DFT results

At the vdW-DF3-opt2 level, NdB in Cmcm shows a density ρ of 6.42 g cm⁻³, an energy relative to competing phases of 40 meV atom⁻¹ and a total density of states (TDOS) at E_F of 0.73 per eV per atom.
According to the study of a defect (r2SCAN, against HSE06's band edges), niobium substituting for phosphorus (NbP) in MgP2 in Pna21 has a ΔH_f of the defect at E_F = E_VBM + E_g/2 in its most favorable growth limit of 4.69 eV and a defect formation energy E_f (most stable site, E_F at mid-gap, growth conditions favoring the defect) of 4.69 eV.
According to r²SCAN, Rh7B3 in P63mc has a degree of elongation of the equilibrium particle shape of 1, a flatness of the equilibrium crystal habit of 1, a fractional area of the dominant set of symmetry-equivalent faces on the Wulff polyhedron of 37 %, a ⟨γ⟩_Wulff of 2.23 J m-2, a formation energy E_f of 5 nm NPs of -0.068 eV atom⁻¹ and an equilibrium morphology sphericity of 0.98.
According to r²SCAN, Rb2Au17 in R-3m has a calculated bandgap energy of 0.0 eV.
According to HSEsol, Be8GeSi8Sb15 in C2 has an E_form of 0.0 eV atom⁻¹.
At the RPA, on RPBE's structures level, an Y4Pt3Ga(001) slab in Pmm2 shows an adsorption energy ΔE_ads of H at the random-phase approximation (RPA) level of -0.46 eV, an adsorption energy of CO in the random phase approximation of -0.78 eV and an adsorption energy difference (H minus CO) in the random phase approximation of 0.33 eV.
At the r2SCANh level, La2Sn2O7 in Fd-3m shows a calculated bandgap energy of 4.4 eV. When it is measured, the band gap is 4.5 eV (pyrochlore).
At the RPBE level, a Fe4Pt(310) slab in I4/m (slab: large) shows a RPBE ΔE_ads(*H) of -0.53 eV, a RPBE ΔE_ads(*N) of -0.75 eV and a ΔE_H* − ΔE_N* (RPBE) of 0.23 eV.
According to r2SCAN, against HSE06's band edges, chromium substituting for silicon (CrSi) in Zn2SiO4 phase IV has a donor level below the CBM of 2.22 eV and a trap depth of the deepest defect level, relative to the nearest band edge of 2.22 eV.
At the r2SCAN+rVV10 level, GeAsTe3 in P21/m shows a degree of elongation of the equilibrium particle shape of 1.03, a flatness of the equilibrium crystal habit of 1.331, a fractional area of the dominant set of symmetry-equivalent faces on the Wulff polyhedron of 23 %, a ⟨γ⟩_Wulff of 0.29 J m-2, a formation energy E_f of 5 nm NPs of 0.088 eV atom⁻¹ and an equilibrium morphology sphericity of 0.92.
At the the study of adsorption in the RPA (on RPBE's orbitals and structures) level, a Pd3Pb2As(100) slab in Cmc21 shows a RPA energy of atop CO relative to its most stable non-atop site of -0.16 eV.
At the r²SCAN level, Fe4CoSi in P4/mmm shows a density ρ of 7.70 g cm⁻³, an energy relative to competing phases of 69 meV atom⁻¹, an E_coh of 4.84 eV atom⁻¹ and a total density of states (TDOS) at E_F of 0.52 per eV per atom.
At the r2SCAN+U+rVV10 level, MnGa2I8 in C2/m shows an incompressibility of 10 GPa.
According to HSE, Cd3BeO4 in Pmn21 has a V/N of 13 A^3/atom.
According to AFQMC on the volume (with the RPA's size correction), BeTe in F-43m has a V_0 (AFQMC) of 22.29 A^3/atom, a relative change in cell volume on going from DFT to auxiliary-field QMC of -2.0 % and a B_AFQMC of 61 GPa. Experiment gives BeTe (F-43m) a bulk modulus of 66.8 GPa.
At the HSE level, BaYCuS3 in Cmcm shows a calculated E_g^dir of 2.37 eV.